crystal	space group	case	method	remark	surface energy [J/m2]
tungsten dinitride (WN₂)	P6₄22, #181	(10-11) slab, slab thickness = 15.8 Å	HISS	doubtful: it includes the strain energy of another functional's geometry	1.8